{"compound": "amorphous InGaZnO₄ surface carrying 6.9 × 10¹⁴ OH/cm²", "system": "band of the Ga-O stretch of O bonded to Ga and W (one mode per cell) at the reacting site before the step O-WF5* + H2O → O-WF4(OH)* + HF (earlier: WF6 binds at O-H and loses F as HF), computational cell 1.2 nm² in area", "method": "rev-vdW-DF2", "remark": "not checked against measurements; one small patch, and a learned potential made the glass; less sure, as it couples to atoms that were held", "IR band intensity per simulation cell (electric field along the surface normal) [km/mol]": 12}
{"compound": "bare monoclinic ZrO2(-111)", "system": "N atom (bonded to 2 C and Ta; one of 3 alike) of intact adsorbed Ta(NMe2)5, coverage 0.75 per nm²", "method": "HSE06 ΔSCF on r²SCAN+rVV10 geometries", "remark": "its lab check passed, but had no case like this; partly dissociated, with a bond stretched by over 18%", "EB(N 1s) (adsorbate-free surface E_vac = 0, calibrated to one experimental line) [eV]": 403.15}
{"compound": "one adsorbed hafnium atom at a step with a triangular microfacet (B type) on the (111) surface of rhodium", "method": "transition-state theory on RPBE with PBEsol's prefactor", "remark": "the same calculation in r2SCAN+rVV10 missed its lab check on barriers", "hopping rate per path along the step edge, at its foot, at 25 °C [s⁻¹]": 870000, "hopping rate per path along the step edge, at its foot, at 100 °C [s⁻¹]": 1.5e+07, "hopping rate per path along the step edge, at its foot, at 250 °C [s⁻¹]": 3.8e+08, "hopping rate per path along the step edge, at its foot, at 400 °C [s⁻¹]": 2.3e+09}
{"compound": "alpha-quartz silicon(IV) oxide", "space_group": "P3₂21", "system": "H-C pair (Hᵢ–C(Si)), total magnetization (μB): 0 for q = +1, 1 for q = 0, metastable minimum for q = 0", "method": "HISS", "remark": "one charge is never the lowest (negative U); one vibration describes it poorly; other motions may carry the capture; such barriers missed their lab check, and real ones can be far lower", "Marcus activation energy for electron capture by the defect in charge state +1 [eV]": 0.04}